Computed values

r²SCAN run on SrMn2Ge (space group I4/mmm) finished: crystallographic density Dx = 5.11 g cm⁻³, energy relative to the most stable decomposition products = 39 meV per atom, cohesive energy of the solid = 3.42 eV atom⁻¹, density of states at the Fermi level = 0.38 per eV per atom
r²SCAN run on Hg2La (space group P6_3/mmc) finished: incompressibility = 62 GPa
PET-MAD, harmonic, on a structure that the potential relaxed and DFT didn't run on SnNiTe3 (space group Cm) finished: frequency of the softest zone-centre optic mode with a machine-learning interatomic potential (negative when imaginary) = -1 cm^-1, highest Γ-point phonon frequency without LO-TO splitting (machine-learning potential) = 229 cm^-1, phonon ω_min over cell-doubling q (ML potential, < 0 if imaginary) = -12 cm^-1, largest imaginary phonon frequency from a machine-learning potential (given as negative, 0 if none) = -12 cm^-1, phonon ω_max (MLIP) = 229 cm^-1
r2SCAN+rVV10 run on Al3NTe3 (space group P-3m1) finished: calculated smallest direct band-gap energy Eg,dir = 0.59 eV
r²SCAN run on Ag2SrO2 (space group I4_1/amd) finished: E_form = -1.28 eV atom⁻¹
r2SCAN+rVV10 run on RhCoFeSbAs4 (space group Cc) finished: crystallographic density Dx = 7.92 g cm⁻³, energy relative to the most stable decomposition products = 70 meV per atom, cohesive energy of the solid = 4.15 eV atom⁻¹
r²SCAN run on TiIn2CaO6 (space group P4_2/mnm) finished: E_form = -2.40 eV atom⁻¹
r2SCAN+rVV10 run on Li2HfTeO6 (space group R3), (11-23) surface finished: specific surface energy = 1.74 J/m²